compound	space group	case	method	remark	formation energy E_f [eV]
V-Ni-In compound VNi6In	#123	neutral antisite indium on the nickel sublattice (In_Ni) (next to 8 Ni and 4 V), 32-site supercell, all Δμ = 0 relative to the elemental phases	rVV10	doubtful: it includes the strain energy of another functional's geometry	2.40
cubic perovskite strontium ferrate(IV)	#221	neutral vacancy on the strontium sublattice (VSr), 35-site supercell, all Δμ = 0 relative to the elemental phases	r2SCAN	-	8.93
Lu-Pt-Cd compound Lu4PtCd	#216	neutral vacancy on the cadmium sublattice (VCd), 24-site supercell, all Δμ = 0 relative to the elemental phases	PET-OMat-S (machine-learned potential)	-	2.00
Sc-Ir-Ag compound Sc6IrAg5	#12	neutral vacancy on the silver sublattice (VAg) (site 1 of 3), 36-site supercell, all Δμ = 0 relative to the elemental phases	MACE-MPA-0 (machine-learned potential)	-	1.06
YSc7N8 (yttrium scandium nitride)	#225	neutral antisite yttrium on the scandium sublattice (YSc) (site 1 of 2), 32-site supercell, all Δμ = 0 relative to the elemental phases	HSE06	-	0.92
Zr-Co-Zn-In compound ZrCoZnIn	#216	neutral antisite zinc on the zirconium sublattice (ZnZr), 32-site supercell, all Δμ = 0 relative to the elemental phases	r2SCAN	-	1.21
Pd-Ni-Ga-Al compound PdNi3Ga3Al	#146	neutral carbon interstitial (C_i), 32-site supercell, all Δμ = 0 relative to the elemental phases	HSE06	doubtful: it includes the strain energy of another functional's geometry	3.01
ZrTi3Se8 (zirconium titanium selenide)	-	neutral vacancy on the titanium sublattice (VTi) in a sheet, 36-site supercell, all Δμ = 0 relative to the elemental phases	r2SCAN+rVV10	doubtful: it includes the strain energy of another functional's geometry	6.46